Computed values

At the HSE06 level, a disordered solid solution of Ga₁.₅Rh₀.₅O₃ (R-3c) shows a computed energy gap of 3.50 eV. At the HSE06 level, a disordered solid solution of Ca₃Ge₀.₃₈₁Sn₀.₆₁₉O (Pm-3m) shows a computed energy gap of 0.41 eV. According to HSE06, a disordered solid solution of VFeO₃ (R-3c) has a computed energy gap of 1.99 eV. According to HSE06, a disordered solid solution of Ga₀.₉₂₃B₀.₀₇₇P (F-43m) has a computed energy gap of 2.16 eV.